Computed values

Formula, System, Method, Remark, ¹⁷O QCC (C_Q) [MHz]
amorphous oxide of In and Zn in the atomic ratio 2:1, "O atom (bonded to 3 In and 1 Zn; 3.20 Å from the defect) at an O vacancy with one H 4.4 Å away (charge -1; as H on metal; the missing O was bonded to 2 In and 2 Zn; the metals nearest to the vacant site are In at 1.8 Å, In at 2.0 Å, Zn at 2.2 Å, Zn at 3.2 Å and In at 3.5 Å)", LAK on r2SCAN geometries, "such values missed their lab check; a learned potential made the glass; the structure isn't a minimum in HSE06; it may ionize in a larger cell; metals trap two of the electrons, and in HSE06 such forms are almost never as stable as charge +1", 2.65